DFT results

| Formula | Space group | Case | Theory | Remark | Result | expt. |
|---|---|---|---|---|---|---|
| isolated neutral Co–Ba atom pair | - | pair energy minus the sum of the isolated-atom energies, lowest state found | scalar-relativistic Hartree-Fock | not checked against measurements | potential energy of interaction with the atoms 1.3 Å apart 41.10 eV; potential energy of interaction with the atoms 1.4 Å apart 28.10 eV; potential energy of interaction with the atoms 1.5 Å apart 20.03 eV; potential energy of interaction with the atoms 1.6 Å apart 14.70 eV; potential energy of interaction with the atoms 1.8 Å apart 8.681 eV; potential energy of interaction with the atoms 2 Å apart 5.905 eV | - |
| amorphous SiO2 with 4.1 OH per nm² | - | reaction O-H* + AlCl3 → O-AlCl2* + HCl, 1.45 nm² cell | rev-vdW-DF2//r2SCAN+rVV10 | r2SCAN+rVV10 missed its lab check on barriers; one patch of a glass that a learned potential made; the slab has a lower form | transition-state level, with the zero of energy at the separated reactants -0.98 eV | - |
| Ag in place of one Si atom 0.5 Å below the Si-terminated tetragonal WSi2(112) surface | - | - | RPBE on rescaled rev-vdW-DF2 geometries | the same calculation in rev-vdW-DF2 missed its lab check on pure metals | energy to replace one silicon atom with silver using the elemental solids as reservoirs 0.38 eV; segregation energy ΔE_seg referenced to a like site 4.4 Å beneath the surface (negative values favour this site) -2.62 eV | - |
| Fe | Im-3m | in shear on (110) along [1-10], other stresses relaxed | GGA-PBEsol | - | relative change in shear-plane spacing at 1.4% shear strain 0.0 %; relative change in shear-plane spacing at 3.5% shear strain 0.1 %; relative change in shear-plane spacing at 7% shear strain 0.3 %; relative change in shear-plane spacing at 10.5% shear strain 0.7 %; relative change in shear-plane spacing at 14% shear strain 1.3 %; relative change in shear-plane spacing at 17.5% shear strain 2.0 % | - |
| gas-phase dissociative ionization e⁻ + C4F10 → n-C3F7 + CF3⁺ + 2 e⁻ | - | parent molecule: decafluorobutane | r2SCAN-D4//ωB97X-D3(BJ) | - | 0 K thermochemical threshold energy 12.64 eV | - |
| clean W(110) | - | MoF6 adsorbed on a full inhibitor layer of pyridine (bound by pyridine → C5H4N* + ½ H2; 4.7 per nm²), cell footprint 1.48 nm², gas pressure set to 10 Pa | transition-state theory on r2SCAN+rVV10 | not checked against measurements; each molecule is taken to wait as the bound ion; the adsorbed precursor is ionized, so this holds only at about one per cell; with estimated vibrations | log10(equilibrium coverage) of the molecularly adsorbed species at 400 °C, as a fraction of sites and with reactions neglected 0.0 | - |
| amorphous In-Ga-Zn oxide (In:Ga:Zn = 1:1:2) | - | O atom (bonded to 1 In and 2 Ga; 2.69 Å from the defect) at an O vacancy (charge +2; the missing O was bonded to 2 Ga and 1 Zn; nearest metals Ga at 1.7 Å, Zn at 1.9 Å, Ga at 1.9 Å, Zn at 3.3 Å and In at 3.3 Å) | r2SCAN meta-GGA | such values missed their lab check; a learned potential made the glass; the structure isn't a minimum in HSE06; includes a lasting rearrangement of the glass | ¹⁷O quadrupole coupling C_Q (eQV_zz/h) 6.18 MHz; quadrupole asymmetry parameter η 0.28 | - |
| cyclic surface species [CH2CH2CHCHCH] on the Si termination of CoSi2(111) | - | - | rev-vdW-DF2 | - | minimum adsorbate–surface C–Co distance 2.03 angstrom; minimum adsorbate–surface C–Si distance 1.93 angstrom; length of the longest C-C bond within the adsorbed species 1.55 angstrom | - |
| non-crystalline Si3N4 with 4.3 surface NH2 and 4.3 surface NH per square nanometer | - | trichloro(cyclopentadienyl)hafnium adsorbed on a full inhibitor layer of acetic acid (bound by AcOH + NH2* → C2H3O2* + NH3; 4.3 per nm²), less one molecule per cell,, simulation cell cross-section 1.16 nm² | optB88-vdW//r2SCAN+rVV10 | not checked against measurements; one patch of a glass that a learned potential made; the slab has a lower form | non-dissociative adsorption energy (negative if bound) -1.50 eV | - |
| cyclo[CH(O)CHCHCHCH]* → cyclo[CCHCH(O)CHCH]* + H* on Ru(10-11) | - | - | harmonic transition-state theory on r2SCAN+rVV10//rev-vdW-DF2 | the same calculation in rev-vdW-DF2 missed its lab check on barriers | log10(kf/s⁻¹) at 200 °C 8.3; log10(kf/s⁻¹) at 300 °C 9.2; log10(kf/s⁻¹) at 400 °C 9.8; log10 kb (s⁻¹ per site, unit coverages) at 300 °C 6.8 | - |
| amorphous oxide of In and Zn in the atomic ratio 5:1 | - | O atom (bonded to 3 In; 2.99 Å from the defect) at interstitial H (charge -1; as a hydroxyl; nearest metals In at 2.4 Å, In at 2.7 Å, In at 2.7 Å, In at 2.7 Å and In at 2.8 Å) | r2SCAN meta-GGA | such values missed their lab check; a learned potential made the glass; it may ionize in a larger cell; metals trap two of the electrons, and in HSE06 such forms are almost never as stable as charge +1 | ¹⁷O quadrupole coupling C_Q (eQV_zz/h) 5.13 MHz; quadrupole asymmetry parameter η 0.29 | - |
| isolated neutral Ne–K atom pair | - | lowest electronic state found, head-on collision, vs. center-of-mass energy | scalar-relativistic MP2 | not checked against measurements | classical turning point at 1000 eV 0.3843 angstrom; classical turning point at 3000 eV 0.234 angstrom | - |
| cleavage of fluorine from surface-bound SiCl3F, with SiCl3 and F both staying adsorbed, on NiSi2(111) terminated by silicon | - | - | harmonic transition-state theory on RPBE//rev-vdW-DF2 | only an estimate, as no saddle converged | log10 kb (s⁻¹ per site, unit coverages) at 300 °C -1.9; log10 of the reaction probability per gas-surface collision at 300 °C -14.9 | - |
| Si0.5Ge0.5(100)-(2×1), initially with one H on each dimer atom, in which 4.9 H per nm² have been swapped for I | - | 1.23 nm^2 surface supercell | r2SCAN+rVV10 | one random arrangement of the alloy | pre-modification mean Bader charge of surface Ge that becomes bonded to 1 added I 0.14 e; mean net atomic charge (Bader) after modification, surface Ge with 1 added I neighbors 0.10 e; mean length of the intact back bonds to Ge, Si before the modification (surface Ge bonded to 1 I of the added atoms) 2.431 Å; mean length of the intact back bonds to Ge, Si after the modification (surface Ge bonded to 1 I of the added atoms) 2.437 Å | - |
| gas-phase GeClI fragmenting into GeCl and atomic iodine | - | - | r2SCAN-D4//ωB97X-D3(BJ) | not checked against measurements | ΔE_diss(0 K) 2.83 eV | - |
| gas-phase dissociation TiEtCl → TiEt + Cl | - | - | ωB97M-V//ωB97X-D3(BJ) | not checked against measurements | ΔE_diss(0 K) 5.06 eV | - |
| initially bare monoclinic HfO2(-111), after replacing 0.8 O per nm² by 2 Cl each | - | reaction O(surface) + Cl2(g) → 2 Cl(surface) + 1/2 O2(g), 1.31 nm² cell | RPBE//r2SCAN+rVV10 | not checked against measurements | average reaction energy from zero to this coverage -0.79 eV | - |
| WC-type TaN | - | Ta monovacancy | r2SCAN meta-GGA | not checked against measurements | relaxation volume ΔV_rel -3.6 Å^3; difference in total spin moment between the defective and perfect supercells, M(defect) − M(perfect) 1.5 μB; formation energy sensitivity to equibiaxial tensile strain in the (001) plane, ∂E_form/∂ε -27 meV/%; slope of defect formation energy vs. axial tensile strain, uniaxial stress in the [100] direction -10 meV/% | - |
| surface reaction CH2N_ads → HCN_ads + H_ads on RhAl(110), Al/Rh termination | - | - | optB88-vdW//rev-vdW-DF2 | not checked against measurements | reaction energy for separately adsorbed reactants and products 0.34 eV | - |
| bare (010) surface of NiSi (space group Pnma, b < a and b < c) | - | surface Si atom (bonded to 3 Ni, and to F and N of the adsorbate; 0.3 Å above the adsorbate-free surface's top heavy atom) beside reacted NF3 (split into N (on Ni and Si) and 3 × F (on Si)), surface coverage 0.89 nm⁻² | PBEsol ΔSCF on r2SCAN+rVV10 geometries | its lab check passed, but had no case like this; the thin slab distorts; the surface is metastable, as it has a lower form; other products may be lower | BE(Si 2p3/2) relative to the Fermi edge with single-line experimental calibration 100.59 eV; ΔEB(Si 2p3/2) relative to the substrate line 0.82 eV | - |
| amorphous In-Ga-Zn oxide (In:Ga:Zn = 1:3:2) | - | O atom (bonded to 2 Ga and 1 Zn at 1.85 to 1.98 Å), defect-free, quenched sample 3 | HSE06 on r2SCAN geometries | such values missed their lab check; a learned potential made the glass | ¹⁷O quadrupole coupling C_Q (eQV_zz/h) 5.16 MHz | - |
| LaIr2Ge2 | P4/nmm | at the r2SCAN equilibrium geometry | LAK | - | ballistic conductance per unit area across the (001) plane 0.190 ×10¹⁵ S/m²; ballistic conductance per unit area across the (100) plane 0.544 ×10¹⁵ S/m²; ballistic conductance per unit area across the (110) plane 0.529 ×10¹⁵ S/m²; ballistic conductance per unit area across the (101) plane 0.517 ×10¹⁵ S/m²; ballistic conductance per unit area across the (111) plane 0.514 ×10¹⁵ S/m² | - |
| aqueous [MoCl4(H2O)2]⁻ | - | octahedral, quartet | ωB97M-V/SMD//B3LYP-D4 with no outer waters | - | minimum molybdenum–chlorine Wiberg bond index 0.53; maximum Mo–Cl Wiberg bond index 0.61; Mo–OH2 Wiberg bond index 0.27 | - |
| an O vacancy with added 2 H near the interface of amorphous SiO2 on amorphous InGaZnO4 (model 2) | - | 1.7 Å into the amorphous SiO2 from interface 1 | HSE06 hybrid DFT | one site in one model; includes a wider rearrangement of the stack; the passivant doesn't stay bonded at the defect; an unsure charge correction; its depth differs with its charge; not checked against measurements | dissociation energy into 2 separate interstitial H atoms 5.0 Å into amorphous SiO2 (positive if bound), Fermi level at the valence band maximum of amorphous InGaZnO4 2.37 eV | - |
| A15 Mo3Ge | Pm-3n | - | RPBE | not checked against measurements | EPC constant λ 0.483; λtr 0.466; Allen-Dynes logarithmic average phonon frequency 21.4 meV | electron–phonon coupling constant = 0.46 (A15, by McMillan's formula, disordered sample, residual resistivity about 45 uohm cm, mu*=0.1) |
| 2H-MoS2 | P63/mmc | vacancy of S next to a vacancy of S, 2H polytype, at the measured lattice, charge 0, atom: S with 3 Mo at 2.38 to 2.44 Å, 3.1 Å from the defect | PBEsol ΔSCF on r2SCAN geometries | such values missed their lab check, which had only other elements | S 2p core-level binding energy shift from the defect-free crystal 0.06 eV | - |
| amorphous InGaZnO4 generated with a cooling rate of 270 K/ps | - | Zn atom (bonded to 6 O; 2.37 Å from the defect) at interstitial H (charge +1; as a hydroxyl; nearest metals Zn at 2.4 Å, Zn at 2.5 Å, Ga at 2.6 Å, In at 2.8 Å and Zn at 2.8 Å) | HSE06 on r2SCAN geometries | such values missed their lab check; a learned potential made the glass; includes a lasting rearrangement of the glass | nuclear quadrupole coupling constant C_Q of ⁶⁷Zn -15.9 MHz | - |
| Cu2O(100) with 5.6 bridging OH per nm² (a model of copper's native oxide) | - | reaction HfCp2Cl2 → Hf(C5H5)2Cl* + Cl* (HfCp2Cl2 = dichlorobis(cyclopentadienyl)hafnium), 1.43 nm² cell | r2SCAN+rVV10 | - | partial charge of the reacting Cu atom at the transition state from Bader analysis 0.62 e; partial charge of the reacting O atom at the transition state from Bader analysis -1.24 e; partial charge of the reacting Hf atom at the transition state from Bader analysis 2.30 e; partial charge of the reacting Cl atom at the transition state from Bader analysis -0.74 e | - |
| otherwise clean Ge(001)-2×1 under −1.5% in-plane strain | - | reaction H* + H* → H2(g) (recombinative desorption) at neighbouring atoms of two dimers in one row (Ge-H and Ge-H), periodic surface cell, 2.48 nm² | r2SCAN+rVV10 | - | zero-point vibrational energy correction to the barrier height -0.11 eV; zero-point energy correction to the reaction energy to the separated products -0.13 eV | - |
| clean NiO(100) | - | recoil ejection of O from the surface, 1.38 nm² slab at 0 K, outermost O launched along the outward normal, 5 bonds to substrate Ni | RPBE on r2SCAN geometries | not checked against measurements | unrelaxed binding energy of O (cost of removal as a neutral atom, all atoms fixed) 5.29 eV | - |
| Mn/W2N(001) (single adatom, clean surface, tetragonal β-Mo2N structure type) | - | - | RPBE | the same calculation in r2SCAN+rVV10 missed its lab check on barriers; the adatom is metastable, as it's lower once it enters or rearranges the surface; the surface is metastable, as it has a lower form | Ed (hopping, easiest direction) 0.565 eV | - |
| MoO2Br on Mo(321) | - | - | RPBE//rev-vdW-DF2 | the same calculation in rev-vdW-DF2 missed its lab check; some starts fell apart, so it may be short-lived | adsorbate binding energy (negative = attractive) -5.00 eV; formation energy referenced to solid Mo and gas-phase HBr, H2O and H2 -3.77 eV | - |